First-principles data

compound	space group	theory	result
Li2CeCoH8	P-3m1	r2SCAN	distance to the convex hull 0.0 meV atom⁻¹; cohesive energy Ec 3.00 eV atom⁻¹; mass per unit volume 3.65 g/cm³
orthorhombic Al1 Ge1 Mn1	Amm2	r2SCAN	average net Bader charge per Mn atom -0.47 e; average net Bader charge per Al atom 1.28 e; average net Bader charge per Ge atom -0.80 e
tetragonal H2 Rb4 S1	I41/amd	r2SCAN+rVV10 shifted to the HSE06 gap	long-wavelength limit of the optical refractive index n∞ 1.69; high-frequency dielectric constant ε∞ 2.87; 589 nm refractive index 1.75; zero-frequency electronic birefringence Δn(0) 0.033; optical birefringence at 589 nm 0.044; Abbe number (νd) 15
rhombohedral Li4 Se8 Sn3	R-3m	r2SCAN	hole effective mass in the ab plane 0.91 mₑ; c-axis hole effective mass 3.0 mₑ